Computed values

tetragonal WPtRu in #129, with the lattice vectors of WPtCu by DFT-LDA => calculated band gap 0.00 eV